First-principles data

ωB97M-V/SMD//B3LYP-D4 gives the aqueous cleavage of the Si-Si bond of SiH(OH)-SiH2 in the ring SiH(OH)(SiH2)5 (a cluster model of amorphous silicon) by HF (3 extra explicit H2O, [etchant] = 1 M, associative pathway) (remark: this method missed its lab check; the change with temperature is unreliable) a Δ‡G at 80 °C (greatest increase from the reactants or any preceding local minimum) of 86.5 kJ/mol and a log10 k (Eyring, per bond, k in s⁻¹, 80 °C, 1 M etchant) of 0.1.
ωB97M-V/SMD//B3LYP-D4 predicts that Si–N bond scission by N(CH$_{3}$)$_{4}$⁺/OH⁻ in water for the Si(NHSiH$_{3}$)$_{2}$(NH$_{2}$)-NHSiH$_{3}$ cluster model of silicon nitride (explicit solvation by 3 extra waters, 1 molar etchant in preassociated form, associative channel) (remark: this method missed its lab check; the change with temperature is unreliable; ωB97M-V's Si-N barriers are far below those from measured etch rates) has a Δ‡G at 80 °C (greatest increase from the reactants or any preceding local minimum) of 56.6 kJ/mol and a log10(k$_{Eyring}$/s⁻¹) per bond at 80 °C with 1 mol/L pre-associated etchant of 4.5.
ωB97M-V/SMD//B3LYP-D4 gives Si-N bond scission by aqueous H$_{3}$PO$_{4}$ in SiF$_{3}$-NHSiH$_{3}$ (a model cluster for Si3N4) (2 extra explicit H2O, [etchant] = 1 M, associative pathway) (remark: this method missed its lab check; the change with temperature is unreliable; rough, as its top isn't a saddle; ωB97M-V's Si-N barriers are far below those from measured etch rates) a free energy of activation ΔG$_{act}$ (80 °C, max. rise from reactants or any prior minimum, even off-path) of 45.4 kJ/mol, a log10 k (Eyring, per bond, k in s⁻¹, 80 °C, 1 M etchant) of 6.1, a free energy of activation ΔG$_{act}$ (160 °C, max. rise from reactants or any prior minimum, even off-path) of 51.7 kJ/mol and a log10 k (Eyring, per bond, k in s⁻¹, 160 °C, 1 M etchant) of 6.7.
ωB97M-V/SMD//B3LYP-D4 gives the aqueous cleavage of the Si-Si bond of SiH2-SiH2 in the ring SiH2(SiH2)5 (a cluster model of amorphous silicon) by HF (3 further explicit waters, etchant at 1 mol/L, associative path) (remark: this method missed its lab check; the change with temperature is unreliable) a Δ‡G at 80 °C (greatest increase from the reactants or any preceding local minimum) of 108.6 kJ/mol and a log10 k (Eyring, per bond, k in s⁻¹, 80 °C, 1 M etchant) of -3.2.
ωB97M-V/SMD//B3LYP-D4 gives Si–O bond cleavage by aqueous OH⁻ in the low-k organosilicate cluster model Si(CH$_{3}$)(OH)$_{2}$-OSiH$_{3}$ (4 extra explicit H2O, [etchant] = 1 M, associative pathway) (remark: this method missed its lab check; the change with temperature is unreliable) a Δ‡G at 80 °C (greatest increase from the reactants or any preceding local minimum) of 64.4 kJ/mol and a log10 k (Eyring, per bond, k in s⁻¹, 80 °C, 1 M etchant) of 3.3.
ωB97M-V/SMD//B3LYP-D4 gives the aqueous cleavage of the Ti-O bond of Ti(OH)2F-OTi(OH)3 (a cluster model of TiO2) by H2O2 (keeping its O-O bond) (3 further explicit waters, etchant at 1 mol/L, a path on which the metal first binds the new group) (remark: this method missed its lab check; the change with temperature is unreliable; the metal has fewer neighbors than in many solids, so may react far more easily than its film; the metal may hold too few waters; ωB97M-V's barriers on metals are below measured ones; forms with a further bridge, which can be much lower, were left out) a Δ‡G at 80 °C (greatest increase from the reactants or any preceding local minimum) of 50.1 kJ/mol and a log10 k (Eyring, per bond, k in s⁻¹, 80 °C, 1 M etchant) of 5.5.
ωB97M-V/SMD//B3LYP-D4 predicts that the aqueous cleavage of the Si-O bond of Si(CH3)2(OH)-OSi(OH)3 (a cluster model of a low-k organosilicate) by HF with H3PO4 (3 further explicit waters, etchant at 1 mol/L, its parts already together, associative path) (remark: this method missed its lab check; the change with temperature is unreliable) has a Δ‡G at 80 °C (greatest increase from the reactants or any preceding local minimum) of 95.1 kJ/mol, a log10(k$_{Eyring}$/s⁻¹) per bond at 80 °C with 1 mol/L pre-associated etchant of -1.2, a Δ‡G at 160 °C (greatest increase from the reactants or any preceding local minimum) of 113.5 kJ/mol and a log10(k$_{Eyring}$/s⁻¹) per bond at 160 °C with 1 mol/L pre-associated etchant of -0.7.
ωB97M-V/SMD//B3LYP-D4 gives SiHF$_{2}$-SiH$_{3}$ + HF$_{2}$⁻ + NH$_{4}$⁺ (aqueous Si–Si cleavage, Si cluster model) (explicit solvation by 3 extra waters, 1 molar etchant in preassociated form, associative channel) (remark: this method missed its lab check; the change with temperature is unreliable) a Δ‡G at 80 °C (greatest increase from the reactants or any preceding local minimum) of 69.3 kJ/mol and a log10(k$_{Eyring}$/s⁻¹) per bond at 80 °C with 1 mol/L pre-associated etchant of 2.6.
ωB97M-V/SMD//B3LYP-D4 predicts that Ge–Ge bond rupture on H₂O attack in aqueous medium (germanium represented by the cluster GeH$_{2}$(GeH$_{3}$)–GeH$_{3}$) (no explicit water beyond the model, etchant concentration 1 mol·L⁻¹, direct mechanism, no adduct formed) (remark: this method missed its lab check; the change with temperature is unreliable; ωB97M-V's barriers for Ge and SiGe are far above those from measured etch rates) has a Δ‡G at 80 °C (greatest increase from the reactants or any preceding local minimum) of 202.4 kJ/mol, a decadic logarithm of the Eyring–Polanyi rate per bond in s⁻¹ at 80 °C in neat water of -17.1, a Δ‡G at 160 °C (greatest increase from the reactants or any preceding local minimum) of 208.9 kJ/mol and a decadic logarithm of the Eyring–Polanyi rate per bond in s⁻¹ at 160 °C in neat water of -12.2.
ωB97M-V/SMD//B3LYP-D4 gives attack by H$_{3}$PO$_{4}$(aq) on the SiON model cluster SiF$_{3}$-OSi(NH$_{2}$)$_{3}$ with rupture of the Si–O bond (3 extra explicit H2O, [etchant] = 1 M, associative pathway) (remark: this method missed its lab check; the change with temperature is unreliable) a Δ‡G at 80 °C (greatest increase from the reactants or any preceding local minimum) of 26.5 kJ/mol, a log10 k (Eyring, per bond, k in s⁻¹, 80 °C, 1 M etchant) of 8.9, a Δ‡G at 160 °C (greatest increase from the reactants or any preceding local minimum) of 34.8 kJ/mol and a log10 k (Eyring, per bond, k in s⁻¹, 160 °C, 1 M etchant) of 8.8.
ωB97M-V/SMD//B3LYP-D4 gives the aqueous cleavage of the Ge-O bond of Ge(OH)3-OSiH3 (a cluster model of SiGe's oxide) by water (4 further explicit waters, in pure water, associative path) (remark: this method missed its lab check; the change with temperature is unreliable) a Δ‡G at 80 °C (greatest increase from the reactants or any preceding local minimum) of 66.2 kJ/mol, a decadic logarithm of the Eyring–Polanyi rate per bond in s⁻¹ at 80 °C in neat water of 3.1, a Δ‡G at 160 °C (greatest increase from the reactants or any preceding local minimum) of 85.8 kJ/mol and a decadic logarithm of the Eyring–Polanyi rate per bond in s⁻¹ at 160 °C in neat water of 2.6.
ωB97M-V/SMD//B3LYP-D4 gives H$_{3}$O⁺-assisted cleavage of the Ge–O bond by HF in water for the Ge(OH)-OGeOH cluster model of GeO (explicit solvation by 3 extra waters, 1 molar etchant in preassociated form, associative channel) (remark: this method missed its lab check; the change with temperature is unreliable) a Δ‡G at 80 °C (greatest increase from the reactants or any preceding local minimum) of 25.8 kJ/mol and a log10(k$_{Eyring}$/s⁻¹) per bond at 80 °C with 1 mol/L pre-associated etchant of 9.0.